DFT results

transition-state theory on rev-vdW-DF2//r²SCAN+rVV10 predicts that the reaction BuPO3H2 → O2P(OH)Bu* + H* (by O-H scission, opening one of the surface's Si-O bonds; BuPO3H2 = butylphosphonic acid) on amorphous SiO₂ surface with an OH density of 4.1 nm⁻² (A = 1.45 nm², P = 10 Pa) (remark: this method missed its lab check on sticking probabilities; an unconfirmed saddle; one patch of a glass that a learned potential made; the product can fall back, so it assumes a further step that takes 1 s; the slab has a lower form; with estimated vibrations) has a log10 of the net rate per site in s⁻¹, ignoring competing reactions (150 °C) of -4.9, a log10 of the net rate per site in s⁻¹, ignoring competing reactions (250 °C) of -6.5, a log10 of the net rate per site in s⁻¹, ignoring competing reactions (350 °C) of -8.2 and a log10 of the net rate per site in s⁻¹, ignoring competing reactions (450 °C) of -9.4.
transition-state theory on r²SCAN+rVV10 gives the reaction [C2F3O2]* + Ru(EtCp)2 → EtCp* + [C2F3O2]Ru(EtCp) (Ru(EtCp)2 = bis(ethylcyclopentadienyl)ruthenium) at a full inhibitor layer of CF3COOH (bound by CF3COOH + NH2* → C2O2F3* + NH3; 3.4 per nm²), less one molecule per cell, on amorphous Si₃N₄ with surface densities of 4.3 NH₂ and 4.3 NH per nm² (A = 1.16 nm², P = 10 Pa) (remark: not checked against measurements; from a constrained structure, not a true saddle; its edge-sharing tetrahedra may be unusually reactive; one patch of a glass that a learned potential made; the final products' energy is unknown; the slab has a lower form; with estimated vibrations) a log10 of the net rate per site in s⁻¹, ignoring competing reactions (150 °C) of -50.7, a log10 of the net rate per site in s⁻¹, ignoring competing reactions (250 °C) of -41.3 and a log10 of the net rate per site in s⁻¹, ignoring competing reactions (350 °C) of -34.9.